compound  space group  case  method  remark  E_f [eV]
AlGaN2  P3m1  neutral Vac_N center (site 4 of 6), 48-atom supercell, referenced to the pure elements  DFT-PBE  -  3.29
Sc2InGaO6  R3  neutral Ga-on-Sc antisite (site 1 of 2), 40-atom cell, from the pure elements  DFT-PBEsol  -  4.37
epsilon-HfH2  -  neutral N_i center, 24-atom simulation cell, H-rich chemical potentials  optB88-vdW  doubtful: it includes the strain energy of another functional's geometry  -0.54
rutile TiO2  P42/mnm  neutral Ti vacancy, 24-atom cell, O-rich  DFT-PBE  -  5.29
CuSb2AlTe5  P3m1  neutral Vac_Te center (site 1 of 5), 36-atom supercell, referenced to the pure elements  PBE+D3(BJ)  -  2.46
TiMg2GeO6  R3  neutral Ti_Ge center, 40-atom supercell, referenced to the pure elements  DFT-PBEsol  -  -4.26
beta-MgCl2  P-3m1  neutral Vac_Cl center, 72-atom supercell at +1% equibiaxial strain parallel to (0001), Mg-rich growth conditions  DFT (LDA)  doubtful: it includes the strain energy of another functional's geometry  2.03
Ru3Rh  P-6m2  neutral Rh vacancy, 36-atom cell, Ru-rich  DFT-r2SCAN  -  2.38